{"compound": "Na₂CdGeTe₂Se₂", "space_group": "C2", "method": "DFT-PBEsol", "remark": "without LO-TO splitting", "highest optical phonon frequency at Γ [cm-1]": 276}
{"compound": "Cs₃Au₃P₂", "space_group": "R3̄m", "method": "DFT-r2SCAN", "volume [A^3/atom]": 32.6}
{"compound": "GaAsS₄", "space_group": "I4̄", "method": "DFT-PBEsol", "remark": "without LO-TO splitting", "highest optical phonon frequency at Γ [cm-1]": 402}
{"compound": "CrVCoSi", "space_group": "F4̄3m", "method": "r2SCAN-L", "volume [A^3/atom]": 11.3}
{"compound": "Ca₄Sn₃As₅", "space_group": "Cm", "method": "DFT-HSE06", "calculated band gap [eV]": 0.00}
{"compound": "CoSn₂", "space_group": "I4/mcm", "method": "DFT-HSE06", "calculated band gap [eV]": 0.00}
{"compound": "NaIrSe₂", "space_group": "R3m", "method": "M11", "calculated band gap [eV]": 5.98}
{"compound": "SrMgLa2", "space_group": "Pmm2", "method": "DFT (LDA)", "E_f [eV per atom]": 0.04}
{"compound": "Ti₂H", "space_group": "C2/m", "method": "DFT-HSE06", "electronic density of states near the Fermi level (within about 0.2 eV) [states/eV per atom]": 0.730, "mean Fermi velocity ⟨vF⟩ [10⁵ m/s]": 4.764}
{"compound": "Na2ZnSiS2Se2", "space_group": "Fmm2", "system": "+1.2% biaxial strain in the (010) plane", "method": "SCAN+rVV10", "ΔE vs. the undeformed cell [meV per atom]": 2.029, "half-trace of the in-plane stress tensor (compression negative) [GPa]": 1.147}
{"compound": "BaIrNiCu", "space_group": "R3m", "method": "r2SCAN+rVV10", "volume [A^3/atom]": 20.7}
{"compound": "CaAuH₃", "space_group": "R3m", "method": "HSE12s", "calculated band gap [eV]": 0.98}
{"compound": "Ti2InZn", "space_group": "P4/mmm", "method": "PET-OMat-S (machine-learned potential)", "bulk elastic modulus [GPa]": 98}
{"compound": "Ba₂Zn₂Al", "space_group": "Immm", "system": "in the unit cell of Sr₂Zn₂Al", "method": "DFT-HSE06", "remark": "without LO-TO splitting", "highest optical phonon frequency at Γ [cm-1]": 274}
{"compound": "Sc₂IrCu", "space_group": "Fm3̄m", "method": "DFT-PBEsol", "electron-phonon coupling parameter": 0.279, "electron mean free path λ (300 K) [nm]": 8.525}
{"compound": "CuAgIn₂Se₂Te₂", "space_group": "P1", "system": "[010]–[100] shear strain: +1.5%", "method": "DFT-r2SCAN", "mean nearest-neighbor separation [Å]": 2.549, "smallest first-neighbour distance of indium [Å]": 2.631, "largest In–ligand distance in the first coordination shell [Å]": 2.825}
{"compound": "InAl₄N₅", "space_group": "R3̄m", "method": "PET-OMat-S+D3(BJ) (machine-learned potential)", "volume [A^3/atom]": 9.1}
{"compound": "NaCl-type ZrS", "method": "DFT-HSE06", "electronic density of states near the Fermi level (within about 0.2 eV) [states/eV per atom]": 0.535, "mean Fermi velocity ⟨vF⟩ [10⁵ m/s]": 9.167}
{"compound": "ZrTiSi", "space_group": "I4/mmm", "method": "HISS", "volume [A^3/atom]": 17.3}
{"compound": "alpha-CdP₂", "system": "(001) plane strained biaxially by +1.2%", "method": "DFT-HSE06", "largest P–ligand distance in the first coordination shell [Å]": 2.209, "ε⊥ (normal to the (001) plane) [%]": -1.123}
{"compound": "Ba₂AuP", "space_group": "R3̄m", "method": "DFT-r2SCAN", "volume [A^3/atom]": 36.7}
{"compound": "BaSrCdB₂O₆", "space_group": "Cm", "method": "DFT-PBEsol", "relative permittivity εr (electronic contribution, averaged over directions)": 3.575, "isotropically averaged refractive index n(λ → ∞)": 1.891}
{"compound": "HgSnCl₆", "space_group": "R3̄", "method": "DFT-PBEsol", "Debye temperature from elastic constants [K]": 153.4}
{"compound": "SrInCuS₃", "space_group": "Cmcm", "method": "DFT (LDA)", "hole effective mass mh* harmonically averaged over directions [mₑ]": 0.721, "GH [GPa]": 23.55, "E_Hill [GPa]": 63.21, "Poisson's ratio (Hill)": 0.342, "longitudinal acoustic velocity (polycrystalline average) [km/s]": 4.365}
{"compound": "LaAuZnSb₂", "space_group": "P3m1", "method": "DFT-HSE06", "calculated direct gap Eg,dir [eV]": 0.199}
{"compound": "TaVB₄", "space_group": "Immm", "method": "PET-OMat-S (machine-learned potential)", "GH [GPa]": 214.3, "E_Hill [GPa]": 508.1, "Poisson's ratio (Hill)": 0.185, "longitudinal acoustic velocity (polycrystalline average) [km/s]": 7.930, "transverse sound velocity vt of the polycrystalline aggregate [km/s]": 4.929, "Debye temperature from elastic constants [K]": 788.6}
{"compound": "Li₂CdI₄", "space_group": "P4̄2m", "system": "+2.4% (001) biaxial strain, out-of-plane dimension fixed", "method": "DFT-PBEsol", "ε(0)": 5.8}
{"compound": "CuCNS", "space_group": "P6₃mc", "system": "[0001]–[11̄00] shear strain: +1.8%", "method": "DFT-PBEsol", "lowest optical-branch frequency at the BZ center (negative for an imaginary mode) [cm-1]": 29.55, "relative permittivity εr (electronic contribution, averaged over directions)": 5.039, "isotropically averaged refractive index n(λ → ∞)": 2.245}
{"compound": "Ti₃Nb₃C₄Si₂", "space_group": "P3m1", "method": "DFT-PBEsol", "volume [A^3/atom]": 12.3}
{"compound": "Y₂PdRh", "space_group": "P4/mmm", "method": "DFT-HSE06", "calculated band gap [eV]": 0.00}
{"compound": "titanite-type CaGe₂O₅", "space_group": "C2/c", "system": "under uniaxial strain of -2% in the [010] direction", "method": "DFT-r2SCAN", "ΔE vs. the undeformed cell [meV per atom]": 3.748, "σ (uniaxial, tension positive) [GPa]": -5.266}
{"compound": "RuIr", "space_group": "P4/nmm", "method": "DFT-PBEsol", "ρph(300 K) in the ab plane [μΩ cm]": 6.835, "ρph(300 K) along c [μΩ cm]": 8.316, "electron-phonon coupling parameter": 0.534, "electron mean free path λ (300 K) [nm]": 6.481}